DFT results

According to HSE06, rhombohedral LiLuC<sub>2</sub>O<sub>6</sub> (#148) (under uniaxial strain of +2.4% in the [0001] direction, other dimensions fixed) has a calculated smallest direct gap of 7.088 eV. According to r2SCAN, monoclinic CoPtAl<sub>2</sub> (#4) has a density of 9.500 g/cm³, a mean distance to the nearest neighbour of 2.447 Å, a lattice constant a of 4.746 Å, a lattice constant b of 4.768 Å, a lattice constant c of 4.757 Å and a β of the conventional cell of 90.08 °. According to LDA, monoclinic MgAgInGa (#8) has a volume of 20 Å³/atom. According to PBEsol, AcAgOSe (P4/nmm) (+1% biaxial strain in the (110) plane) (remark: doubtful) has a static permittivity of 21.